First-principles data

Crystal & Symmetry & Theory & Remark & Magnetic moment per atom [μB/atom] \\
\hline
triclinic LiGeSeS & P-1 & HSE & - & 0.00 \\
HoCoSi & Pnma & r²SCAN & 4f moments left out & 0.00 \\
monoclinic Bi$_{2}$Ba$_{9}$Te$_{6}$ & P2$_{1}$/c & r2SCAN+rVV10 & - & 0.00 \\
monoclinic CdMgCaTe$_{3}$ & Cc & r2SCAN+rVV10 & - & 0.00 \\
trigonal Au$_{3}$PdZr$_{11}$C$_{10}$ & P-3 & r²SCAN & - & 0.00 \\
monoclinic Zr$_{2}$YO$_{5}$Cl & P2$_{1}$/c & r²SCAN & - & 0.00 \\
monoclinic SnPbIrGe & P2$_{1}$/c & r²SCAN & - & 0.00 \\
tetragonal AlTaFe$_{2}$ & P4/mmm & r²SCAN & - & 0.00 \\
orthorhombic Mo$_{2}$Ta$_{2}$KSi$_{8}$N$_{16}$ & Cmcm & r²SCAN & - & 0.00 \\
monoclinic Zr$_{2}$NiTe$_{4}$ & C2/m & r²SCAN & the magnetic order is undecided & 0.05 \\
orthorhombic CoAl (cobalt monoaluminide) & Imma & r²SCAN & - & 0.59 \\
rhombohedral Al$_{2}$Zr$_{3}$N$_{2}$ & R-3m & r²SCAN & - & 0.00 \\
orthorhombic Ni$_{3}$Th & Immm & r2SCAN+rVV10 & the magnetic order is undecided & 0.08 \\
tetragonal LaNbO$_{4}$ (lanthanum orthoniobate) & I4$_{1}$/amd & r2SCAN+rVV10 & - & 0.00 \\
orthorhombic TlCs$_{2}$Br$_{5}$ & Pnma & r2SCAN+rVV10 & - & 0.00 \\
monoclinic As$_{4}$O$_{8}$ & C2/c & r2SCAN+rVV10 & - & 0.00 \\
tetragonal YCa$_{2}$O$_{3}$ & I4/mmm & r2SCAN+rVV10 & - & 0.00 \\
Mo3NTe3 & R-3 & r²SCAN & the magnetic order is undecided & 0.14 \\
TiAl3-type Pd3In & I4/mmm & r2SCAN+rVV10 & - & 0.00 \\
monoclinic La$_{9}$C$_{56}$ & C2/m & r2SCAN+rVV10 & - & 0.00 \\
monoclinic Zr$_{11}$ScN$_{16}$ & Pm & r²SCAN & - & 0.00 \\
OsRbO4 & Pbcn & r2SCAN+rVV10 & - & 0.00 \\
Ge5Te4S & Imm2 & r2SCAN+rVV10 & - & 0.00 \\
tetragonal RuBaO$_{4}$ & I4$_{1}$/amd & r²SCAN & - & 0.00 \\